First-principles data

Within r2SCAN+rVV10, Au-197 Moessbauer spectrometry of LiPbAuSe2 (P2/c) is found to have a quadrupole splitting (Au) of -5.19 mm/s, a field gradient Vzz (Au) of -48.9 ×10²¹ V/m² and a field gradient's asymmetry (Au) of 0.06.